Calculated properties

HSE06 predicts that Ga₂AlB₂As₅ [Cm] has a calculated energy band gap of 1.20 eV.